Task: estimate the HSE result for F on N's site next to In on Ga's site in wurtzite GaN (P63mc) (charge +1, spin 1/2, about Cs symmetry, nucleus: Ga with 4 N at 1.93 to 1.95 Å, 3.26 Å from the atom with the most spin, mean of 2 alike) (remark: this charge is never the stable one; the sign means little, as η is near 1).
Answer: quadrupole coupling eQVzz/h of ⁶⁹Ga 3.76 MHz and field-gradient asymmetry η 0.98